DFT results

α-cristobalite SiO2(101) with 4.9 single silanols per nm², O atom (in Cl3H2HfO3Si; bonded to H and Si; accepting an H bond from O, donating an H bond to O; one of 2 alike) of the adsorbed product of the step Si-O-H* + HfCl4 → Si-O-HfCl3* + HCl (earlier: SiCl4 binds at O-H and loses Cl as HCl, then H2O replaces the grafted group's Cl with OH, releasing HCl (three times)), coverage 0.61 per nm² by PBEsol ΔSCF on r²SCAN+rVV10 geometries (remark: its lab check passed, but had no case like this; the product may have lower forms) -> EB(O 1s) (adsorbate-free surface E_vac = 0, calibrated to one experimental line) 537.93 eV, O 1s BE shift from the substrate signal -0.02 eV